Calculated properties

Calculations on Zr4CoAg (space group P4/mmm) with r²SCAN yield a shear modulus of 53 GPa and a Young's modulus of 136 GPa.
Calculations on Sn<sub>5</sub>SbTe<sub>4</sub> (space group #87) with r2SCAN+rVV10 yield a shear modulus of 25 GPa and a Young's modulus of 64 GPa.
Calculations on TiP-type ZrAs (space group P63/mmc) with r²SCAN yield a shear modulus of 71 GPa and a Young's modulus of 179 GPa.
With r2SCAN+rVV10, we obtain for powellite (CaMoO<sub>4</sub>) a shear modulus of 43 GPa and a Young's modulus of 110 GPa. In the lab, CaMoO4 (I41/a) shows a shear modulus of 39.84 GPa (293 K, Hill average from single-crystal elastic constants) and a Young's modulus of 103 GPa.
With r2SCAN+U, we obtain for NiMnTiO<sub>4</sub> (space group #95) a shear modulus of 55 GPa and a Young's modulus of 150 GPa.
Calculations on Sr<sub>3</sub>Sc<sub>4</sub>O<sub>9</sub> (space group #146) with r²SCAN yield a shear modulus of 66 GPa and a Young's modulus of 171 GPa.
With r²SCAN, we obtain for Gd<sub>3</sub>GaO (space group #221) a shear modulus of 49 GPa and a Young's modulus of 122 GPa.
With r²SCAN, we obtain for TbPt₂Cu₃ (space group P6/mmm, no. 191) a shear modulus of 63 GPa and a Young's modulus of 166 GPa.